DFT results

| Compound | Space group | Case | Method | Remark | Work function [eV] |
|---|---|---|---|---|---|
| TaNbP$_2$(010) | #44 | 6.7 Å film | DFT (PBE) | - | 4.75 |
| MnFe$_3$(11-20) | #187 | 7.3 Å film | DFT (PBEsol) | doubtful | 4.53 |